DFT results

CdSn3Se4 (space group R-3m), (10-10) surface, 6.0 Å film by HISS -> calculated electronic band gap 0.39 eV
monoclinic Nb2 S5 (space group C2/c, No. 15) by LC-ωPBE -> calculated electronic band gap 5.10 eV